Computed values

compound & space group & system & method & result & lab value \\
\hline
Te$_8$Ti$_3$W & #44 & - & rev-vdW-DF2 & mass density 6.988 g cm⁻³; mean nearest-neighbor separation 2.766 Å; unit-cell parameter a 3.663 Å; b-axis length 27.37 Å; unit-cell edge length c 6.391 Å; average Ti-site bond length (6 nearest neighbors) 2.781 Å & - \\
Sn2SeCTe5 & P3m1 & - & rVV10 & mass density 6.059 g cm⁻³; mean nearest-neighbor separation 2.891 Å; unit-cell parameter a 4.182 Å; unit-cell edge length c 17.49 Å & - \\
CNRuTa & #123 & - & r2SCAN meta-GGA & mass density 12.23 g cm⁻³; mean nearest-neighbor separation 2.172 Å; unit-cell parameter a 3.072 Å; unit-cell edge length c 4.431 Å; average Ru-site bond length (6 nearest neighbors) 2.187 Å & - \\
Bi$_2$LaO$_6$Ru & #146 & - & DFT (PBE) & mass density 8.086 g cm⁻³; mean nearest-neighbor separation 2.169 Å; unit-cell parameter a 5.945 Å; unit-cell edge length c 15.18 Å; average Ru-site bond length (6 nearest neighbors) 2.090 Å & - \\
GeO$_6$Ti$_2$ & #21 & - & r2SCAN meta-GGA & mass density 2.592 g cm⁻³; mean nearest-neighbor separation 1.770 Å; unit-cell parameter a 5.667 Å; b-axis length 9.682 Å; unit-cell edge length c 6.174 Å; average Ti-site bond length (4 nearest neighbors) 1.808 Å & - \\
cubic rubidium manganese fluoride & - & - & DFT (PBEsol) & mass density 4.403 g cm⁻³; mean nearest-neighbor separation 2.278 Å; unit-cell parameter a 4.207 Å; average Mn-site bond length (6 nearest neighbors) 2.103 Å & density = 4.32 g/cm³ (perovskite), a = 4.25 Å (cubic, X-ray diffraction) \\
Al3CoN & R3m & - & DFT (PBE) & mass density 3.913 g cm⁻³; mean nearest-neighbor separation 1.901 Å; unit-cell parameter a 5.634 Å; unit-cell edge length c 7.126 Å; mean first-shell distance at the Al site 1.891 Å & - \\
cubic La2O3 & Ia-3 & - & DFT (PBE) & mass density 5.828 g cm⁻³; mean nearest-neighbor separation 2.428 Å; unit-cell parameter a 11.41 Å; average La-site bond length (6 nearest neighbors) 2.454 Å & density = 5.898 g/cm³ (cubic), a = 11.36 Å (cubic) \\
AlCuSSe & #9 & - & DFT (PBEsol) & mass density 4.244 g cm⁻³; mean nearest-neighbor separation 2.303 Å; unit-cell parameter a 7.660 Å; b-axis length 7.660 Å; unit-cell edge length c 6.575 Å; conventional-cell β 125.2 ° & - \\
NiRu & #123 & - & DFT (PBEsol) & mass density 11.13 g cm⁻³; mean nearest-neighbor separation 2.562 Å; unit-cell parameter a 2.562 Å; unit-cell edge length c 3.631 Å; average Ru-site bond length (12 nearest neighbors) 2.564 Å & - \\
Ba2ZrPbO6 & P4/mmm & - & DFT (PBEsol) & mass density 7.315 g cm⁻³; mean nearest-neighbor separation 2.275 Å; unit-cell parameter a 4.242 Å; unit-cell edge length c 8.441 Å; average Zr-site bond length (4 nearest neighbors) 2.091 Å & - \\
I$_2$K$_2$P$_2$Zn$_3$ & #46 & - & DFT (PBE) & mass density 3.594 g cm⁻³; mean nearest-neighbor separation 2.691 Å; unit-cell parameter a 14.70 Å; b-axis length 11.64 Å; unit-cell edge length c 6.369 Å; mean first-shell distance at the I site 2.944 Å & - \\
rock-salt yttrium nitride & - & -0.8% (001) biaxial strain & r2SCAN meta-GGA & mass density 5.893 g cm⁻³; mean nearest-neighbor separation 2.429 Å; min. N–1NN distance 2.429 Å; longest N–neighbour distance in the first coordination sphere 2.458 Å; out-of-plane strain normal to (001) 0.421 % & unstrained YN (Fm-3m): density = 5.89 g/cm³ (X-ray density) \\
BiGeS$_4$Sb & #119 & - & DFT (PBEsol) & mass density 5.452 g cm⁻³; mean nearest-neighbor separation 2.705 Å; unit-cell parameter a 5.486 Å; unit-cell edge length c 10.76 Å; mean first-shell distance at the S site 2.735 Å & - \\
Al$_4$B$_2$N$_3$P$_3$ & #156 & - & rev-vdW-DF2 & mass density 2.950 g cm⁻³; mean nearest-neighbor separation 1.963 Å; unit-cell parameter a 3.020 Å; unit-cell edge length c 18.85 Å; mean first-shell distance at the P site 2.100 Å & - \\
RuSiV & #189 & - & DFT (PBE) & mass density 7.293 g cm⁻³; mean nearest-neighbor separation 2.463 Å; unit-cell parameter a 6.375 Å; unit-cell edge length c 3.496 Å; average V-site bond length (15 nearest neighbors) 2.892 Å & - \\